{"formula": "cubic intermetallic Hf2ReZn", "sg": "Fm-3m", "xc": "r2SCAN", "formation energy per atom [eV per atom]": -0.3}
{"formula": "tetragonal calcium indium germanide (Ca2InGe2)", "sg": "P4/mbm", "case": "gap: HSE06", "xc": "Meep, on r²SCAN", "mask-induced best-focus difference between two pitches [nm]": 12.5, "contrast of the reticle's dense line/space pattern [%]": 93.6}
{"formula": "hexagonal zirconium lead telluride (Zr5Pb3Te)", "sg": "P6_3/mcm", "xc": "r2SCAN", "shear modulus [GPa]": 57, "Young modulus [GPa]": 144}
{"formula": "pyrochlore Ho2Mn2O7", "xc": "r²SCAN+U", "average volume per atom [A^3/atom]": 11}
{"formula": "orthorhombic intermetallic Ca2LaRh", "sg": "Cmcm", "xc": "linear response in r²SCAN", "EPC constant λ (r2SCAN, SOC-corrected where applicable)": 0.15}
{"formula": "BaSi4O9", "sg": "P-6c2", "xc": "HSE06, with r²SCAN's spin-orbit correction", "calculated photodiode E_g [eV]": 6.19}
{"formula": "tetragonal intermetallic NbMnPd6", "sg": "P4/mmm", "xc": "r2SCAN", "average volume per atom [A^3/atom]": 15}
{"formula": "cubic scandium hafnium nitride (ScHf3N4)", "sg": "Pm-3m", "case": "compare: mixture", "xc": "PBEsol against the same mixture relaxed again", "PBEsol energy relative to the mixture of competing phases [meV atom⁻¹]": -3}
{"formula": "triclinic copper zinc vanadium oxide (Cu3ZnV4O14)", "sg": "P1", "xc": "Boltzmann equation in r²SCAN+U", "remark": "without scattering by spins", "maximum-to-minimum directional phonon thermal conductivity ratio at 300 K from r²SCAN+U": 1.9, "lattice thermal conductivity along the least conductive direction at 300 K (r2SCAN+U) [W/(m·K)]": 0.94, "average lattice thermal conductivity at 300 K from the Boltzmann transport equation with r2SCAN+U [W/(m·K)]": 1.48}
{"formula": "trigonal indium aluminum sulfide (InAlS2)", "sg": "P3m1", "case": "gap: HSE06, wavelength: 589, thickness: 500", "xc": "r²SCAN with spin-orbit coupling, by independent particles and with the shift to HSE06's gap, where absorption reaches 1 per μm", "remark": "by direct transitions alone, 0.34 eV above the indirect gap", "optical absorption edge (taken at α = 1 μm⁻¹, SOC included) [eV]": 1.71}
{"formula": "chalcopyrite ZnSnP2", "xc": "r²SCAN's bands and phonons, by Fröhlich's formula", "Fröhlich coupling constant α of the more strongly coupled carrier (r2SCAN phonons)": 0.2}
{"formula": "orthorhombic radium magnesium oxide (Ra2MgO3)", "sg": "Immm", "case": "(112) face", "xc": "r²SCAN+rVV10", "surface energy [J/m^2]": 0.3}
{"formula": "cubic lutetium indium oxide (Lu3In5O12)", "sg": "Ia-3d", "case": "(100) face", "xc": "r2SCAN", "surface energy [J/m^2]": 1.1}
{"formula": "tetragonal Cu2MgSiTe4", "sg": "I-42m", "xc": "r²SCAN with independent particles and HSE06's gap, at long wavelengths", "zero-frequency birefringence at the independent-particle level": 0.128, "static refractive index in the independent-particle approximation": 2.93}
{"formula": "monoclinic Ag2CuAsS4(010) slab", "sg": "Pc", "xc": "r²SCAN+rVV10", "surface energy [J/m^2]": 0.3}
{"formula": "hexagonal antiperovskite Ba3SbN", "xc": "r²SCAN+rVV10", "formation energy per atom [eV per atom]": -1.1}
{"formula": "In4As3Te", "sg": "I-42m", "case": "(213) surface", "xc": "r²SCAN+rVV10", "surface energy [J/m^2]": 0.5}
{"formula": "hexagonal Laves phase VBe2", "xc": "G₀W₀@r²SCAN", "G0W0 electron lifetime at 2 eV [fs]": 4.5, "G0W0 electron inelastic mean free path at 2 eV [nm]": 1.1, "G0W0 electron inelastic mean free path at 5 eV [nm]": 0.4, "G0W0 hole lifetime at 2 eV [fs]": 3.3, "inelastic scattering length of holes at 2 eV in the G0W0 approximation [nm]": 1.0}
{"formula": "Ca2NiSi", "sg": "R3m", "xc": "r2SCAN", "second-largest principal plasma energy ħω_p as a fraction of the largest": 1, "solar absorptivity of a planar surface [%]": 39, "visible light transmission (VLT) at 10 nm film thickness [%]": 51, "negative of the ratio of the real to the imaginary part of the permittivity at 633 nm": 0.52, "reflectance at 633 nm [%]": 54, "difference in %R between polarizations (λ = 633 nm) [points]": 8}
{"formula": "tetragonal cadmium zinc sulfide (Cd3ZnS4)", "sg": "I-42m", "xc": "r²SCAN+rVV10", "calculated smallest valence-to-conduction band separation at the same k-point [eV]": 1.71}
{"formula": "orthorhombic gadolinium vanadium oxide (GdV2O4)", "sg": "Pnma", "xc": "HSE06", "average volume per atom [A^3/atom]": 11}
{"formula": "rhombohedral Y5Se4S", "sg": "R-3m", "xc": "r²SCAN+rVV10", "magnetic moment [μB/atom]": 0.0}
{"formula": "rhombohedral BiCuP2S6", "sg": "R-3", "xc": "r²SCAN+rVV10", "magnetic moment [μB/atom]": 0.0}
{"formula": "cubic scandium carbide (Sc4C3)", "sg": "I-43d", "xc": "Boltzmann equation in r²SCAN", "max-to-min anisotropy ratio of the phonon thermal conductivity at 300 K from r²SCAN BTE calculations": 1.00, "lowest directional κ_L at 300 K (r2SCAN, phonon BTE) [W/(m·K)]": 10.55, "r2SCAN average phonon linewidth-to-frequency ratio at 300 K [%]": 1.0, "r2SCAN BTE lattice thermal conductivity at 300 K, averaged over x, y and z [W/(m·K)]": 10.55}